{"formula": "AuGaMg(30-32) slab", "sg": "P-62m", "xc": "DFT-r2SCAN", "work function [eV]": 3.96}
{"formula": "BCSc(11-24) slab", "sg": "P6_3/mmc", "xc": "DFT-r2SCAN", "work function [eV]": 3.15}
{"formula": "GePrSi(112) slab", "sg": "Imma", "xc": "DFT-r2SCAN", "work function [eV]": 3.92}
{"formula": "Fe3Si(102) slab", "sg": "P4/mmm", "xc": "DFT-r2SCAN", "work function [eV]": 4.69}
{"formula": "BiSc4Te3", "sg": "I4/mmm", "case": "(100) surface", "xc": "r²SCAN+rVV10", "work function [eV]": 3.27}
{"formula": "HfSe2Tl(10-13) slab", "sg": "P-3m1", "xc": "r²SCAN+rVV10", "work function [eV]": 3.66}
{"formula": "Ce5O12Ti2(11-1) slab", "sg": "C2/m", "xc": "DFT-r2SCAN", "work function [eV]": 2.72}
{"formula": "B2DyFe5(121) slab", "sg": "Immm", "xc": "DFT-r2SCAN", "work function [eV]": 4.09}